Calculated properties

Task: estimate the RPBE//rev-vdW-DF2 result for the reaction Mo(EtCp)2* → Mo(cyclo[C(CH2CH2)CHCHCHCH])(EtCp)* + H* on Mo(110).
Answer: activation barrier relative to the adsorbed reactant 0.92 eV

Task: estimate the RPBE//rev-vdW-DF2 result for the dissociation of Si(CH3)3(OC(CF3)(CHC(CF3)(O)))* into Si(CH3)2(OC(CF3)(CHC(CF3)(O)))* and CH3* on Ru(0001) (remark: the reactant is unbound in this method, so this means little).
Answer: activation barrier relative to the adsorbed reactant 1.07 eV